Formula & Symmetry & System & Method & Remark & Result \\
\hline
reaction Al(iPr-amd)Cl* → Al(iPr-amd)* + Cl* on Al-terminated Ni2Al3(10-11) & - & iPr-amd: N,N'-diisopropylacetamidinate & rev-vdW-DF2 & this method missed its lab check & barrier height from the adsorbed reactant to the transition state 1.01 eV \\
an extra O atom in amorphous TaB2 & - & mean over cells, without zero-point energy & PBEsol on rescaled r2SCAN geometries & not checked against measurements; a most stable site has a host atom moved to another place, and a lower one may have been missed; a learned potential made the glass & absorption energy per atom at the most stable site relative to triplet-state O2 gas -2.44 eV \\
(2×1) reconstruction of clean Si(001) & - & band of the twist of GeH2 bonded to two Ge (one mode per cell) at the reacting site after the step Ge2H6(g) → Ge2H5* + H* (at the two atoms of one dimer (bare Si and bare Ge)), computational cell 2.4 nm² in area & rev-vdW-DF2 & not checked against measurements; the product may have lower forms & I_IR per cell (E ⊥ surface) 0.4 km/mol \\
β-Ga2O3 & C2/m & Fe on Ga's site next to Li on Ga's site, charge +1, spin 3, on the Ga site with 4 O at a mean 1.84 Å and the Ga site with 6 O at a mean 2.00 Å, about C1 symmetry & PBEsol on HSE06 geometries & not a gapped ground state in this method & summed spin population Σρ(Fe) 3.14 electrons; summed spin population Σρ(Ga) 0.02 electrons; summed spin population Σρ(Li) 0.00 electrons; summed spin population Σρ(O) 2.84 electrons \\
Ge–H bond breaking by F⁻ attack on GeH2(SiH3)-H in water (cluster model for SiGe) & - & adduct-free direct pathway, 1 M etchant, 3 added explicit waters & LC-ωPBE-D3(BJ)/SMD//B3LYP-D4 & this method missed its lab check; ωB97M-V's barriers for Ge and SiGe are far above those from measured etch rates & log₁₀(k_TST/s⁻¹) per bond (25 °C, [etchant] = 1 M) -17.8 \\
h-BN & P6_3/mmc & B-site vacancy (V(B)), overall spin moment 1 μB when the defect charge is 0, 2 μB when it is -1 & DD-r2SCAN & may be a broken-symmetry spin state; such values missed their lab check & vertical transition energy for radiative electron capture, initial charge state 0 3.78 eV; vertical optical ionization energy, electron to the conduction band, initial charge state -1 4.75 eV; vertical emission energy for recombination of a valence band hole with the defect in charge state -1 1.98 eV; E_abs for hole photoemission to the valence band from q = 0 (vertical) 2.95 eV \\
rhombohedral LaAlO3 & R-3c & N on O's site next to a vacancy of O, charge +1 & r2SCAN meta-GGA & - & net Bader charge of one aluminum atom located 1.5 Å from the centre of the defect 2.46 e; net Bader charge of one oxygen atom located 2.3 Å from the centre of the defect -1.57 e; average Bader charge of 2 La atoms 2.3 Å from the defect center 2.10 e; net Bader charge of one oxygen atom located 2.4 Å from the centre of the defect -1.56 e; average Bader charge of 2 O atoms 2.9 Å from the defect center -1.56 e; net Bader charge of one aluminum atom located 3.0 Å from the centre of the defect 2.51 e \\
pre-reaction complex of the gas-phase protolysis IrF6 + CH3SH → Ir(CH3S)F5 + HF & - & on the quartet potential energy surface & ωB97X-D3(BJ) & - & r_Ir–F (bond cleaved in the reaction) 1.95 angstrom; Mayer bond index of the Ir-F bond that the reaction cleaves 0.62; r_H–S (bond cleaved in the reaction) 1.39 angstrom; Mayer bond index of the H-S bond that the reaction cleaves 0.85; d(Ir–S) for the bond formed by the reaction 3.62 angstrom; Mayer bond order of the Ir–S bond formed in the reaction 0.03 \\
near-interface oxygen interstitial in HfO2/SiO2/strained Si0.75Ge0.25(001) (lattice-matched in plane to Si) & - & 6.6 Å into the Si0.75Ge0.25 from interface 4, the lower (001) face of Si0.75Ge0.25 against SiO2, bonded to 2 Si at charge 0, Fermi level at the VBM of Si0.75Ge0.25, against O2 molecules & HISS & one site in one model; not converged with the cell's size; not checked against measurements & formation energy, charge state 0 -3.07 eV \\
reaction Sc(Me-amd)3* → Sc(CH3NC(CH3)NCH2)(Me-amd)2* + H* on Al/Sc-terminated Al3Sc(111) precovered with 2.0 Me-amd per nm² & - & 2.03 nm² cell, Me-amd: N,N'-dimethylacetamidinate & harmonic transition-state theory on optB88-vdW//rev-vdW-DF2 & the same calculation in rev-vdW-DF2 missed its lab check on clean surfaces' barriers; the layer rearranges into a higher form than its reference, and a lower one may exist; may be too fast, as any rise to the separated fragments isn't counted & log10 of the forward rate constant in s⁻¹ at 200 °C 0.5; log10 of the forward rate constant in s⁻¹ at 300 °C 1.9; log10 of the forward rate constant in s⁻¹ at 400 °C 2.9 \\
amorphous InGaO_x (In/Ga = 1/2) & - & Ga atom (bonded to 4 O; 3.79 Å from the defect) at an O vacancy (charge +2; the missing O was bonded to 1 In and 2 Ga; nearest metals Ga at 1.8 Å, In at 2.1 Å, Ga at 2.6 Å, Ga at 3.2 Å and In at 3.3 Å) & r2SCAN meta-GGA & not checked against measurements; a learned potential made the glass; includes a lasting rearrangement of the glass; without the cell's charged background, about 0.2 eV higher per unit of positive charge; with the core hole its sign may differ & Ga 1s binding energy shift without final-state effects, relative to the Ga average in the defect-free film 0.06 eV; Ga 1s binding energy shift without final-state effects, relative to the same atom in the absence of the defect 0.19 eV \\
migration of interstitial C along the Σ5 (210) symmetric tilt grain boundary about [001] in CsCl-structured RuAl & - & - & r2SCAN meta-GGA & not checked against measurements & ΔE_m ([001]) 0.78 eV; ΔE_m ([1-20]) 2.45 eV; minimum migration barrier over directions, relative to the bulk value -0.93 eV; migration barrier in the easiest direction minus the bulk's, plus the segregation energy -1.54 eV \\
gaseous TeCl4 & - & name: tellurium tetrachloride & binary-encounter-Bethe (BEB) theory on G0W0 levels//ωB97X-D3(BJ) & not checked against measurements & Maxwellian electron-impact ionization rate coefficient at T_e = 2 eV 3.9e-16 m³/s; Maxwellian electron-impact ionization rate coefficient at T_e = 3 eV 3.7e-15 m³/s; Maxwellian electron-impact ionization rate coefficient at T_e = 5 eV 2.6e-14 m³/s; Maxwellian electron-impact ionization rate coefficient at T_e = 10 eV 1.3e-13 m³/s \\
zinc-blende Si0.5Ge0.5 & - & Mn substituting for Si (Mn(Si)), an ordered alloy, charge -1, spin 2, about Cs symmetry, nucleus: Si with 4 Ge at 2.37 to 2.41 Å, 3.95 Å from the atom with the most spin, mean of 3 alike & PBEsol on HSE06 geometries & may be spin-contaminated & local spin population from Voronoi analysis 0.017 electrons \\
HfC & Fm-3m & in tension along [111], other stresses relaxed & r2SCAN meta-GGA & - & small-strain Young's modulus 451 GPa \\
Mo3Si & Pm-3n & unsupported 1.16-nm-thick nanosheet with (100) faces, made, 9 atomic layers thick, with two Mo/Si-terminated surfaces & RPBE on rescaled r2SCAN geometries & this method missed its lab check on elements' work functions & Φ 4.43 eV \\